DFT results

Mg2Ge2SbPAs2 (P1), on the lattice of Mg2Sn2SbPAs2 by HSE06 -> theoretical bandgap 0.8 eV
Lu3Si5N9O (Pbcm) by HSE06 -> theoretical bandgap 4.1 eV
vanadium thallium fluoride (VTl2F4) (I4/mmm), -1% biaxial strain in the (110) plane by r²SCAN -> theoretical bandgap 0.0 eV
SrTa4O11 (P6322), at 16 GPa by ωB97X -> theoretical bandgap 10.6 eV
ordered Hg0.75Zn0.25S (P-43m), P-42m order by PBEsol -> theoretical bandgap 0.0 eV
C5H13O3P (P21/c) by rVV10 -> theoretical bandgap 4.6 eV
intermetallic MoRh (P4/mmm), -2.4% biaxial strain in the (001) plane, other dimensions held by HSE06 -> theoretical bandgap 0.0 eV; vs experiment: unstrained MoRh (phase not stated): band gap 0 eV (a metal, no gap)
strontium selenide (Sr4Se3) (R-3m), on the lattice of Ca4Se3 by LDA -> theoretical bandgap 0.0 eV
intermetallic TiZn2Al5 (C2/m), +2% biaxial strain in the (010) plane by HSEsol -> theoretical bandgap 0.0 eV
CuInSnTeSe3 (P1), -1.2% uniaxial strain along [010] by PBEsol -> theoretical bandgap 0.2 eV
Ta3Zr2CN4 (P3m1) by HSE12s -> theoretical bandgap 0.0 eV
Ba4Ni (Fdd2), +2% biaxial strain in the (001) plane by GAM -> theoretical bandgap 0.0 eV
PtS2Cl6 (P-1), at 1 GPa by B3PW91 -> theoretical bandgap 3.4 eV
intermetallic Mn3FeNi4 (P2/m) by r²SCAN -> theoretical bandgap 0.0 eV
Sn3S3Se2Te (P3m1), +1.6% biaxial strain in the (0001) plane by HSE06+D3(BJ) -> theoretical bandgap 0.0 eV
K4Pt2Te3Se (Cm), +0.8% biaxial strain in the (100) plane by r2SCANh -> theoretical bandgap 1.6 eV